Simulation summary

Compound  System  Functional  Remark  TS energy vs. gas-phase reactant [eV]
splitting of surface-bound N2H4 into 2 surface-bound NH2 fragments on ruthenium(0001) with a pre-existing oxygen coverage of 5.9 atoms per nm²  surface cell area 1.02 nm²  optB88-vdW//rev-vdW-DF2  the same calculation in rev-vdW-DF2 missed its lab check on clean surfaces' barriers; any barrier to entering the layer is left out  -1.46